Simulation summary

With r2SCAN meta-GGA, we obtain for CaZn7Co15GaS32 (space group R3m, No. 160) a net magnetization of 0.0 μB per atom.

Calculations on AgAlCr4Te8 (space group F-43m) with DFT (PBEsol) yield an elastic shear modulus of 22 GPa and a modulus of elasticity of 59 GPa.

Calculations on the (110) surface of RhBi3 (space group Im-3) with r2SCAN meta-GGA yield an adsorption energy of intact CH4 (r²SCAN) of -0.11 eV.

Calculations on Lu2SiO4(SO4) (space group I-4m2, No. 119) with r2SCAN meta-GGA yield a cell volume per atom of 12 Å^3/atom.